Computed values

Ba2LuIrO6 (Fm-3m) | DFT-LDA | density of electronic states g(E) within roughly 0.4 eV on either side of the Fermi level 0.503 states/eV per atom | near-EF spin polarization -13.02 % | maximum atom-resolved spin moment 0.876 Bohr magnetons
ZrLa6O12 (R-3), neutral V_O center (next to 1 Zr), 38-atom cell, chemical potentials of the pure elements | SevenNet-l3i5 (machine-learned potential) | formation energy E_f -0.7 eV
NaBTiO4 (I-4), In_B center, 1 in every 5 substituted | RS-DDH | theoretical largest Eg near the Fermi energy 6.881 eV | theoretical energy separation between the highest filled and lowest empty states 6.881 eV
VZr2Se6, 2D sheet | GGA-PBEsol | density of electronic states g(E) within roughly 0.4 eV on either side of the Fermi level 0.444 states/eV per atom | near-EF spin polarization 63.90 % | maximum atom-resolved spin moment 1.112 Bohr magnetons
W4Ta5 (I4/mmm), (110) face, 20.5 Å thick film | GGA-PBEsol | surface energy σ 3.0 J/m²
Sn4AgAuPd2 (P-3m1) | DFT-LDA | density of electronic states g(E) within roughly 0.2 eV on either side of the Fermi level 0.380 states/eV per atom
trivanadium tetrasulfide (V3S4) (C2/m) | MS-PBEl | net magnetization 0.3 Bohr magnetons per atom
Ga6InSb7 (P1), neutral V_Sb center (site 1 of 7), calculated in a cell of 28 atoms | vdW-DF3-opt2 | theoretical energy separation between the highest filled and lowest empty states 0.000 eV